First-principles data

As at the Si position (As_Si) (site 3 of 3) in Sn2GeSi5 (#35) (substitution level 1/20) was studied in PBEsol, where its ΔE_sub equals 0.28 eV.

Within PBE, the (11-20) surface of VNiF (R3m) (6.6 Å film) is found to have a mean nearest-neighbour distance of 2.120 Å, a geometric slab thickness excluding atomic radii of 5.797 Å and a shortest nearest-neighbor distance of 1.978 Å.

As at the Se position (As_Se) in a sheet of In2SeS (substitution level 1/8) was studied in r2SCAN, where its VBM depth below vacuum equals 6.14 eV.

Within PBEsol, the (10-10) wurtzite ZnTe surface (14.8 Å slab) is found to have an E_vac − E_CBM of 3.56 eV. In the lab, ZnTe (zincblende, F-43m) shows an electron affinity of 3.53 eV.

Within LDA, S substituting for N in willemite-II Si3N4 (I-43d) (1 in 16) (remark: doubtful: it includes the strain energy of another functional's geometry) is found to have a ΔE_sub of 5.22 eV.

the (0 1 0) PdNiSi2 surface (#26) (17.5 Å slab) was studied in SevenNet-l3i5 (machine-learned potential), where its surface energy γ equals 1.83 J/m².

Within PBEsol, the (0 1 0) Li4Cl3Br surface (#12) (7.3 Å slab) is found to have a surface energy γ of 0.32 J/m².

The (110) surface of B2 MnPd (Pm-3m) (17.4 Å film) was studied in LDA (remark: not the ground state; doubtful: it includes the strain energy of another functional's geometry), where its surface energy γ equals 1.73 J/m².